Computed values

At the HSE06-D3(BJ)//r²SCAN+rVV10 level, the etch step (*Ge)2(*GeH)Ge(NH2) + HCl(g) → (*Ge)2GeCl(NH2) + *GeH2 (HCl breaking the Ge-Ge dimer bond) on H-Ge(100) surface (2×1, 1 H on each dimer atom) (lateral cell size: 1.28 nm²) (remark: not checked against measurements; a proton is already shared or passed in the adsorbed state) shows an adsorption energy before reaction (negative if bound) of -1.00 eV. According to ωB97M-V//r²SCAN+rVV10, the reaction O-Ni(acac)* + HCOOH → O-Ni(O2CH)* + Hacac (co-reactant's ligand exchange; following O-H* + Ni(acac)2 → O-Ni(acac)* + Hacac; the grafted Ni is bonded to one O and one OH of the surface) on silanol-terminated SiO2(101) in the α-cristobalite structure, α_OH = 4.9 OH/nm² (single silanols only) (1.63 nm² simulation cell) (remark: not checked against measurements) has an adsorption energy before reaction (negative if bound) of -1.16 eV, a reaction energy (from the separated reactants to the separated products) of 0.79 eV, a reaction energy (from the separated reactants to the separated products, at the best site found) of 0.55 eV, a reaction energy (from the separated reactants to the adsorbed products, before desorption) of -0.45 eV and a desorption energy of the gaseous product of 1.24 eV. According to rev-vdW-DF2//r²SCAN+rVV10, the etch step (*N)2SiF2 + HF(g) → (*N)SiF3 + *NH (HF breaking the Si-N back bond, with a neighbouring group of the surface as the proton's relay; once the site has reacted with 1 HF) on β-Si3N4(10-10) with a mixed termination of 4.5 NH2 nm⁻² and 4.5 NH nm⁻² (lateral cell size: 1.32 nm²) (remark: not checked against measurements) has an adsorption energy before reaction (negative if bound) of -0.89 eV and a reaction energy (from the separated reactants to the product) of -0.93 eV. According to RPBE//r²SCAN+rVV10, the etch step (*Si)2(*SiH)SiI + I(g) → (*Si)2SiI2 + *SiH• (I• breaking the Si-Si dimer bond) on Si(100)-(2×1) slab fully H-capped at the dimers, one H per dimer atom (in-plane supercell area: 1.18 nm2) (remark: not checked against measurements; without the halogen atom's spin-orbit coupling) has an adsorption energy before reaction (negative if bound) of -0.21 eV. At the RPBE//r²SCAN+rVV10 level, the reaction O-H* + AlMeCl2 → O-AlCl2* + CH4 (first ligand exchange) on hydroxylated α-Al2O3(0001), with 15.3 bridging OH per nm² (computational cell spanning 1.37 nm^2) (remark: not checked against measurements) shows an adsorption energy before reaction (negative if bound) of -0.85 eV, a reaction energy (from the separated reactants to the separated products) of -2.11 eV, a reaction energy (from the separated reactants to the separated products, at the best site found) of -2.34 eV, a reaction energy (from the separated reactants to the adsorbed products, before desorption) of -2.00 eV and a desorption energy of the gaseous product of -0.11 eV.